Computed values

[HSE06] zircon-type HfSiO4, hafnium-site antimony (Sb_Hf), charge 0, spin 1/2, about D2d symmetry, nucleus: Hf with 8 O at 2.11 to 2.27 Å, 3.63 Å from the atom with the most spin, mean of 4 alike (remark: this charge is never the stable one; the isotropic part lacks core polarization): ¹⁷⁷Hf A-tensor eigenvalue of smallest magnitude = -2.79 MHz, hafnium-177 hyperfine interaction tensor eigenvalue with the middle absolute value = -2.85 MHz, ¹⁷⁷Hf A-tensor eigenvalue of largest magnitude = -3.14 MHz